Simulation summary

Within r2SCAN, Sr2PtAu3Ge4 in P-4m2 is found to have a ⟨q_Bader⟩(Sr) of 1.45 e, a ⟨q_Bader⟩(Pt) of -0.91 e, a ⟨q_Bader⟩(Au) of -0.88 e and a ⟨q_Bader⟩(Ge) of 0.16 e.
K2ScNpS4 in P2/m, no. 10 was studied in r2SCAN+rVV10, where its ⟨q_Bader⟩(K) equals 0.80 e, its ⟨q_Bader⟩(Sc) equals 1.89 e, its ⟨q_Bader⟩(Np) equals 1.87 e and its ⟨q_Bader⟩(S) equals -1.34 e.
Within r2SCAN, Ba2AcSbO6 in R-3, no. 148 is found to have a ⟨q_Bader⟩(Ba) of 1.58 e, a ⟨q_Bader⟩(Ac) of 2.23 e, a ⟨q_Bader⟩(Sb) of 3.02 e and a ⟨q_Bader⟩(O) of -1.40 e.
Within r2SCAN+rVV10, C16H11N3 in P-1, no. 2 is found to have a ⟨q_Bader⟩(C) of 0.13 e, a ⟨q_Bader⟩(H) of 0.08 e and a ⟨q_Bader⟩(N) of -0.98 e.
Ba2AgAu4Si3 in P-4m2, no. 115 was studied in r2SCAN, where its ⟨q_Bader⟩(Ba) equals 1.32 e, its ⟨q_Bader⟩(Ag) equals -0.01 e, its ⟨q_Bader⟩(Au) equals -0.85 e and its ⟨q_Bader⟩(Si) equals 0.26 e.
La21Fe8C12Sb7 in Fm-3m was studied in r2SCAN, where its ⟨q_Bader⟩(La) equals 1.35 e, its ⟨q_Bader⟩(Fe) equals 0.34 e, its ⟨q_Bader⟩(C) equals -1.63 e and its ⟨q_Bader⟩(Sb) equals -1.64 e.
Rb2InBr3 in C2/c, no. 15 was studied in r2SCAN+rVV10, where its ⟨q_Bader⟩(Rb) equals 0.84 e, its ⟨q_Bader⟩(In) equals 0.68 e and its ⟨q_Bader⟩(Br) equals -0.79 e.
Within r2SCAN+rVV10, ReNCl4 in I4, no. 79 is found to have a ⟨q_Bader⟩(Re) of 2.28 e, a ⟨q_Bader⟩(N) of -0.77 e and a ⟨q_Bader⟩(Cl) of -0.38 e.